First-principles data

bare Rh(111) versus amorphous SiO2 with 4.1 OH per nm², initial uptake of HfCl4 with no inhibitor, precursor at 10 Pa by transition-state theory on r²SCAN+rVV10 (no better than guessing on published processes) (remark: this method missed its lab check on sticking probabilities; first steps on ideal surfaces, not a film's selectivity; one patch of a glass that a learned potential made; the slab has a lower form; this approach missed its lab check on selectivity; uptake on Rh(111) may be too high) -> log10[uptake rate on Rh(111) / uptake rate on SiO2] at 150 °C 0.0, log10[uptake rate on Rh(111) / uptake rate on SiO2] at 250 °C 0.0, log10[uptake rate on Rh(111) / uptake rate on SiO2] at 350 °C 0.0